Calculated properties

triclinic nitrosonium hexafluorophosphate ((NO)(PF₆)) in P1, #1; the Bethe-Salpeter equation for an X-ray absorption spectrum (on r²SCAN's bands); σ_abs at the first N K-edge XAS peak (BSE): 17.22 Mb
NF3 in P213; the Bethe-Salpeter equation for an X-ray absorption spectrum (on r²SCAN's bands); σ_abs at the first N K-edge XAS peak (BSE): 24.64 Mb